{"formula": "hexagonal NbS", "sg": "P-6m2, No. 187", "case": "r2SCAN-optimized geometry", "xc": "r2SCAN + Boltzmann transport with a constant mean free path", "remark": "this method missed its lab check", "apparent carrier concentration from the magnitude of the mean Hall coefficient at 295 K [×10²² cm⁻³]": 6.58, "Hall mobility μ_H at 295 K per nanometer of mean free path [cm²/(V s)]": 1.15}
{"formula": "the gas-phase reaction SiF3(acac) → SiF3 + acac", "case": "acac: acetylacetonato", "xc": "CCSD(T)//PBE0-D3(BJ)", "remark": "not checked against measurements", "bond dissociation enthalpy (BDE) at 298 K [kJ/mol]": 461.1}
{"formula": "diamond cubic Si", "sg": "Fd-3m", "case": "Zn on Si's site next to interstitial Li, in its lowest form at each charge", "xc": "HSE06", "ΔE_f (q = 0) at a hydrostatic volume change ΔV/V_0 = -1.5% [meV]": 76, "ΔE_f (q = 0) at a hydrostatic volume change ΔV/V_0 = +1.5% [meV]": -77, "formation energy relative to the unstrained crystal at -2% biaxial strain in the (001) plane, most stable orientation, defect charge 0 [meV]": 53, "formation energy relative to the unstrained crystal at +2% biaxial strain in the (001) plane, most stable orientation, defect charge 0 [meV]": -188, "change in defect formation energy at -1% strain under uniaxial stress along [110] for charge state 0, most favorable orientation [meV]": -24, "change in defect formation energy at +1% strain under uniaxial stress along [110] for charge state 0, most favorable orientation [meV]": -58}
{"formula": "Cl substituting for Al at the metastable form of the coincidence interface of IrAl(110) with O-terminated α-quartz SiO2(0001)", "case": "solute coverage 1 atom per 1.27 nm², 10:6 coincidence cell, 0° rotation, SiO2 strained 1.4% and -0.6%", "xc": "PBEsol", "remark": "not checked against measurements; an idealized interface, with no sites tried inside the SiO2; the partner has distorted; the clean interface may be only metastable; the solute relaxes over 1 Å off that site", "impurity segregation energy at the most favourable site with respect to a substitutional lattice site in bulk IrAl (negative = exothermic) [eV]": -3.33}
{"formula": "amorphous TiO2 with 4.1 OH/nm²", "case": "tetrakis(dimethylamido)titanium adsorbed on a full inhibitor layer of aniline (bound by aniline + OH* → C6H6N* + H2O; 2.7 per nm²), less one molecule per cell,, 1.46 nm² supercell", "xc": "r2SCAN+rVV10", "remark": "one patch of a glass that a learned potential made", "shortest distance from the molecule's Ti to the surface's O [Å]": 2.29, "shortest distance from the molecule's N to the surface's Ti [Å]": 2.18, "z-position of the precursor Ti relative to the top heavy atom of the undisturbed layer [Å]": -1.3, "sum of the Bader net atomic charges over the adsorbed molecule [e]": 0.22}
{"formula": "substrate-free Hf0.5Zr0.5O2 film 6 cation layers thick, cut parallel to the (010) plane of the monoclinic P21/c crystal", "case": "Hf and Zr ordered on alternate planes, bare 1×2 slab", "xc": "r2SCAN+rVV10", "remark": "not checked against measurements", "average cation Bader charge in cation layer 1 from the surface (averaged over both surfaces) [e]": 2.62, "average cation Bader charge in cation layer 2 from the surface (averaged over both surfaces) [e]": 2.65, "average cation Bader charge in cation layer 3 from the surface (averaged over both surfaces) [e]": 2.66}
{"formula": "gaseous SiMeCl", "case": "name: chloro(methyl)silicon", "xc": "binary-encounter-Bethe (BEB) theory on Hartree-Fock orbitals with an ωB97M-V threshold", "remark": "not checked against measurements", "maximum total EI cross section [Å²]": 9.62, "electron energy at the ionization cross section maximum [eV]": 64}
{"formula": "gas-phase ligand exchange between HfF4 and Al(CH3)3 to form Hf(CH3)F3 and Al(CH3)2F", "xc": "PW6B95-D3(BJ)//ωB97X-D3(BJ)", "remark": "not checked against measurements", "enthalpy of reaction at 298 K [kJ/mol]": 9.9}